Calculated properties

Task: estimate the HSE06 result for the Hf3Ru2Ni(110) surface in P4/mmm (thickness t = 11.3 Å).
Answer: workfunction 4.33 eV

Q: What does r²SCAN+rVV10 give for the LiZrPtGa(110) surface in F-43m (thickness t = 4.4 Å)?
A: The workfunction is 3.29 eV.

Q: What does r2SCAN give for the (100) surface of LaIrRhSb2 in P4/nmm (6.8 Å film)?
A: The workfunction is 4.06 eV.

Q: What does r2SCAN give for a (100) surface slab of RbO2 (thickness of about 10 Å, with substitution of the outermost Rb by K)?
A: The workfunction is 4.27 eV.

Q: What does PBEsol give for the SnHgS2(100) surface in P-1 (thickness t = 7.5 Å)?
A: The workfunction is 5.01 eV.

Q: What does BEEF-vdW give for Se-site Te (2-fold site) in a sheet of WSnS2Se2 (doped with 8.33% tellurium) (remark: doubtful)?
A: The workfunction is 5.94 eV.

Q: What does HSE06 give for the (110) surface of CuInSn in F-43m (8.9 Å film) (remark: doubtful)?
A: The workfunction is 4.30 eV.

Q: What does HISS give for the ZrNi5B2(010) surface in Immm (thickness t = 15.2 Å)?
A: The workfunction is 4.11 eV.

Q: What does r2SCAN give for the La2Pd6B(0001) surface in R-3m (thickness t = 20.5 Å)?
A: The workfunction is 3.79 eV.

Task: estimate the v2-sregTM result for the (110) surface of PtGaGe in F-43m (6.3 Å film) (remark: doubtful).
Answer: workfunction 4.69 eV

Q: What does PBEsol give for a (101) surface slab of VMo4Si3 (~11 Å thick, indexed on the ordered crystal's axes, outermost Mo replaced by W)?
A: The workfunction is 4.54 eV.

Task: estimate the PBEsol result for the (100) surface of Ca2Pd2Ag in Immm (4.5 Å film).
Answer: workfunction 3.46 eV

Q: What does PBEsol give for the Cu7Al3(100) surface in C2/m (thickness t = 19.2 Å)?
A: The workfunction is 4.27 eV.

Task: estimate the rVV10 result for the Ti3Rh(001) surface in Cmcm (thickness t = 17.5 Å).
Answer: workfunction 4.43 eV

Task: estimate the HSE06 result for the YScRuAg(110) surface in P4mm (thickness t = 4.7 Å).
Answer: workfunction 3.36 eV

Q: What does PBEsol give for the SrMgNiGa(11-20) surface in R3m (thickness t = 8.5 Å)?
A: The workfunction is 3.31 eV.